indium at the Σ5 (210)[001] symmetric tilt grain boundary in fcc iridium, on the most open Ir site of the GB, 1 solute/0.83 nm²
functional: r2SCAN
remark: this method missed its lab check
segregation energy from a substitutional site in bulk Ir (negative if bound): -1.13 eV